crystal	symmetry	system	functional	remark	result	measured
nickel(II) selenite (NiSeO₃)	Pnma, No. 62	under biaxial strain of -3% in the (001) plane	HSE06	not the ground state	hole effective mass m_h* harmonically averaged over directions 2.578 m_0; maximum local spin moment 1.760 Bohr magnetons; E(ε) − E(0) 11.71 meV atom⁻¹; ⟨σ_∥⟩ (tension positive) -5.931 GPa	unstrained NiSeO3 (perovskite, Pnma): ordered moment 2.11 μB (for Ni, 2.3 K, neutron powder diffraction)
Li3Hg2In3Se8	P-4	-	SCAN	-	hole effective mass m_h* harmonically averaged over directions 0.394 m_0	-
Ni₂CdBr₆	P3̄1m, No. 162	-	optB88-vdW+U	doubtful	hole effective mass m_h* harmonically averaged over directions 1.011 m_0	-
C₆H₈N₁₀O₁₀	P1̄, No. 2	at 3 GPa	r2SCAN+D3(BJ)	doubtful	hole effective mass m_h* harmonically averaged over directions 2.261 m_0	-
Rb₃SbTe₄	I4̄3m, No. 217	-	r2SCAN	-	hole effective mass m_h* harmonically averaged over directions 1.135 m_0; elastic constant C11 22.26 GPa; elastic constant C12 5.29 GPa; elastic constant C44 -0.23 GPa	-
InCs₂H₅	P4/mmm, No. 123	-	r2SCAN	-	hole effective mass m_h* harmonically averaged over directions 0.815 m_0	-
silver(I) cyanide (AgCN)	R3m, No. 160	under biaxial strain of +1% in the (112̄0) plane	r2SCAN+D3(BJ)	doubtful: it relaxed to a cell whose proportions differ from the given one's by over 8%	hole effective mass m_h* harmonically averaged over directions 1.391 m_0; E(ε) − E(0) 2.103 meV atom⁻¹; ⟨σ_∥⟩ (tension positive) 2.057 GPa	-
YGe2TaO8	I-4m2	+4.5% uniaxial strain along [001], other dimensions held	PBEsol	doubtful	hole effective mass m_h* harmonically averaged over directions 1.176 m_0	-